Within r²SCAN, the (100) surface of orthorhombic sodium strontium manganese oxide (NaSr5Mn6O18) (space group #36) is found to have a surface energy σ of 0.96 J/m².

Hg2Ta2O7 pyrochlore (211) was studied in r2SCAN+rVV10, where its surface energy σ equals 1.35 J/m².

monoclinic TiSi39C40 (010) (space group #6) was studied in r²SCAN, where its surface energy σ equals 2.79 J/m².

Within r²SCAN, the (111) surface of AuZn3 (space group Pm-3n) is found to have a surface energy σ of 0.97 J/m².

The (100) surface of monoclinic terbium lutetium iron silicide (TbLu3Fe4Si8) (space group #6) (no spin) was studied in r²SCAN, where its surface energy σ equals 1.54 J/m².

Within r2SCAN+rVV10, the (110) surface of monoclinic (SF6)(F2) (space group #15) is found to have a surface energy σ of 0.08 J/m².

Within r2SCAN+rVV10, monoclinic intermetallic Li9RhPt6Al20 (42-3) (space group #12) is found to have a surface energy σ of 1.31 J/m².

Within r²SCAN, the (210) surface of cubic actinium osmium germanide (AcOsGe3) (space group #223) (remark: perhaps lowered by a distortion) is found to have a surface energy σ of 0.97 J/m².

Within r2SCAN+rVV10, trigonal K3Sc3Te2Se4 (11-20) (space group #164) is found to have a surface energy σ of 0.58 J/m².

tetragonal intermetallic Ti2Os (103) (space group #139) was studied in r²SCAN, where its surface energy σ equals 2.49 J/m².

The (011) surface of orthorhombic lutetium nickel boride (LuNi3B2) (space group #65) (no spin) was studied in r²SCAN, where its surface energy σ equals 2.30 J/m².

Within r²SCAN, the (21-30) surface of Sr3RhPt2Sn3 (space group P-62m) is found to have a surface energy σ of 0.85 J/m².

Within r2SCAN+rVV10, the (10-12) surface of trigonal calcium magnesium copper phosphide (CaMgCu2P2) (space group #164) is found to have a surface energy σ of 1.07 J/m².

cubic intermetallic MgNbIrZn (331) (space group #216) was studied in r²SCAN (remark: may be polar), where its surface energy σ equals 2.03 J/m².

Within r2SCAN+rVV10, cubic intermetallic V2MoRu (221) (space group #225) is found to have a surface energy σ of 3.63 J/m².

Within r2SCAN+rVV10, tetragonal AgCuBeSiTe4 (101) (space group #82) (remark: may be polar) is found to have a surface energy σ of 0.54 J/m².

Within r²SCAN, the (10-13) surface of hexagonal scandium tungsten nitride (ScW3N6) (space group #193) is found to have a surface energy σ of 1.14 J/m².

hexagonal intermetallic Sr3La2Pb3 (0001) (space group #193) was studied in r²SCAN, where its surface energy σ equals 0.61 J/m².

triclinic Sr4La5In5Ta2O24 (100) (space group #2) was studied in r²SCAN, where its surface energy σ equals 1.20 J/m².

monoclinic K2PbSnBr2Cl4 (110) (space group #14) was studied in r2SCAN+rVV10, where its surface energy σ equals 0.24 J/m².

Within r2SCAN+rVV10, the (010) surface of Cs6NaPb5Br18 (space group P-1) is found to have a surface energy σ of 0.25 J/m².

tetragonal intermetallic PtCu2Be9 (101) (space group #115) was studied in r²SCAN, where its surface energy σ equals 2.29 J/m².

The (01-15) surface of rhombohedral titanium beryllium carbide (Ti2Be2C3) (space group #166) was studied in r²SCAN, where its surface energy σ equals 1.75 J/m².

The (21-1) surface of triclinic thulium bismuth oxide (Tm3Bi13O24) (space group #1) was studied in r²SCAN, where its surface energy σ equals 0.53 J/m².

The (001) surface of K3Na(SeO4)2 (space group C2/c) was studied in r²SCAN, where its surface energy σ equals 0.38 J/m².

monoclinic LiCuSb2S4 (101) (space group #6) was studied in r²SCAN, where its surface energy σ equals 0.19 J/m².

cubic intermetallic LiTaIr2 (110) (space group #225) was studied in r²SCAN, where its surface energy σ equals 2.71 J/m².

Within r²SCAN, the (0001) surface of rhombohedral K2Sn2O3 (space group R-3m) (remark: may be polar) is found to have a surface energy σ of 0.51 J/m².

cubic intermetallic Au2GaAl3 (110) (space group #224) was studied in r²SCAN, where its surface energy σ equals 1.22 J/m².

hexagonal Be8BCl3F16 (11-22) (space group #175) was studied in r²SCAN, where its surface energy σ equals 0.41 J/m².

Within r²SCAN, the (010) surface of CaSi2S5 (space group C2/m) (remark: perhaps lowered by a distortion) is found to have a surface energy σ of 0.23 J/m².

Within r2SCAN+rVV10, the (10-1) surface of monoclinic potassium hafnium telluride (K2HfTe3) (space group #12) is found to have a surface energy σ of 0.28 J/m².